DFT results

- Zr2PtSe6 (space group P-31m): r²SCAN+rVV10, without spin-orbit coupling, at 300 K conduction-band density of states effective mass 6.52 mₑ, hole density-of-states effective mass 1.55 mₑ